Within BLYP, the (112̄0) surface plane of rhombohedral Ge₅SSe₃Te (space group R3m, No. 160) (5.9 Å film) is found to have an E_vac − E_CBM of 3.85 eV.
The (112̄0) surface plane of trigonal KGeO₆I (space group P312, No. 149) (7.6 Å film) was studied in DFT-LDA, where its E_vac − E_CBM equals 5.62 eV.
An isolated sheet of rhombohedral Ta₂WMoO₁₁ (space group R3m, No. 160) (1 layer) was studied in rVV10 (remark: doubtful), where its E_vac − E_CBM equals 6.14 eV.
The (010) surface plane of monoclinic PbTiO₃ (lead titanate) (space group C2/m, No. 12) (3.8 Å film) was studied in DFT (PBEsol), where its E_vac − E_CBM equals 2.61 eV.
The (112̄0) surface plane of rhombohedral Cs₅CuSb₂ (space group R3̄m, No. 166) (9.5 Å film) was studied in DFT-LDA, where its E_vac − E_CBM equals 2.40 eV.
Within r2SCAN meta-GGA, the (112̄0) surface plane of trigonal KTlAu₂Te₂ (space group P3̄m1, No. 164) (7.0 Å film) is found to have an E_vac − E_CBM of 3.35 eV.
The (100) surface plane of orthorhombic Ag₂GeSTe₂ (space group Cmc2₁, No. 36) (13.0 Å film) was studied in DFT-LDA, where its E_vac − E_CBM equals 4.70 eV.
Within HSE06 hybrid DFT, an isolated sheet of GeTe (germanium telluride) is found to have an E_vac − E_CBM of 3.74 eV.
Within MS2, the (100) surface of Al5P2AsSb2 (space group Imm2) (4.1 Å film) is found to have an E_vac − E_CBM of 3.62 eV.
Within HISS+SOC, the (100) surface plane of tetragonal AgBiF₄ (space group I4₁md, No. 109) (11.5 Å film) is found to have an E_vac − E_CBM of 3.52 eV.
The (100) surface plane of orthorhombic WTiO₄ (space group P2₁2₁2, No. 18) (4.6 Å film) was studied in SOGGA, where its E_vac − E_CBM equals 5.13 eV.
Within rVV10, an isolated sheet of rhombohedral SnS₂ (tin disulfide) (space group R3̄m, No. 166) (1 layer) is found to have an E_vac − E_CBM of 5.49 eV. When SnS2 (P-3m1) is measured, the electron affinity is 4.24 eV.
A neutral missing sodium atom in a sheet of Na₂PdCl₆ (sodium hexachloropalladate(IV)) (36-atom cell) was studied in HSE06 hybrid DFT (remark: doubtful), where its E_vac − E_CBM equals 8.32 eV.
The (112̄0) surface plane of rhombohedral Pb₄SnS₄Te (space group R3m, No. 160) (4.2 Å film) was studied in r2SCAN meta-GGA, where its E_vac − E_CBM equals 3.09 eV.
Within HISS+SOC, a neutral S-on-W antisite (6-fold site) in a sheet of WSTe (36-atom cell) is found to have an E_vac − E_CBM of 4.19 eV.
The (110) surface plane of monoclinic K₂Se₅ (potassium pentaselenide) (space group C2/m, No. 12) (12.3 Å film) was studied in TM, where its E_vac − E_CBM equals 2.10 eV.
Within HSE06 hybrid DFT, the (010) surface plane of orthorhombic SnSeTe (space group Pnma, No. 62) (8.1 Å film) is found to have an E_vac − E_CBM of 4.35 eV.
Within DFT (PBEsol), the (110) surface plane of monoclinic Gd₂Ge₂O₇ (gadolinium pyrogermanate) (space group C2/m, No. 12) (5.5 Å film) is found to have an E_vac − E_CBM of 3.61 eV.
Within HSE12, the (0001) surface plane of rhombohedral Bi₂S₃ (bismuth sulfide) (space group R3̄c, No. 167) (9.3 Å film) is found to have an E_vac − E_CBM of 3.32 eV.
The (010) surface plane of orthorhombic Al₅NP₃As (space group Imm2, No. 44) (7.5 Å film) was studied in HSE06 hybrid DFT, where its E_vac − E_CBM equals 3.88 eV.
A thin (112̄0)-oriented layer of RaO (radium oxide) (about 12 Å thick, with Sr for the outermost Ra) was studied in HSE06 hybrid DFT, where its E_vac − E_CBM equals 0.73 eV.
Within WC, the (010) surface of Al5P2As2Sb (space group Cm) (8.0 Å film) is found to have an E_vac − E_CBM of 4.16 eV.
The (100) surface plane of tetragonal MgSeO₄ (magnesium selenate) (space group I4̄, No. 82) (8.1 Å film) was studied in DFT (PBEsol), where its E_vac − E_CBM equals 4.82 eV.
Within r2SCAN meta-GGA, the (100) surface plane of monoclinic KTlS (space group P2₁/m, No. 11) (22.2 Å film) is found to have an E_vac − E_CBM of 1.57 eV.
The (001) surface plane of monoclinic InGaAl₂O₆ (space group C2/c, No. 15) (7.8 Å film) was studied in HSE06 hybrid DFT, where its E_vac − E_CBM equals 4.73 eV.
The (112̄0) surface plane of hexagonal ScSb (scandium antimonide) (space group P6₃/mmc, No. 194) (4.1 Å film) was studied in mBEEF, where its E_vac − E_CBM equals 5.07 eV.
Within HISS, an iodine-for-sulfur substitution (site 2 of 2) in a sheet of W₃MoS₄Te₄ (1 in 12) (remark: doubtful) is found to have an E_vac − E_CBM of 4.10 eV.
Within HSE06 hybrid DFT, the (112̄0) surface plane of trigonal RbLi₂AcBi₂ (space group P3̄m1, No. 164) (7.3 Å film) is found to have an E_vac − E_CBM of 2.70 eV.
An oxygen-for-sulfur substitution in a sheet of BiSF (8.33% O) was studied in MS0 (remark: doubtful), where its E_vac − E_CBM equals 5.03 eV.
Within DFT-LDA, a selenium-for-iodine substitution in a sheet of RhClI₂ (1 in 16) is found to have an E_vac − E_CBM of 5.20 eV.
Within HSE06+D3(BJ), an isolated sheet of trigonal SbSeCl (space group P3m1, No. 156) (2 layers) (remark: doubtful) is found to have an E_vac − E_CBM of 4.27 eV.
An isolated sheet of Cu₂ZrS₃ was studied in GAM, where its E_vac − E_CBM equals 4.55 eV.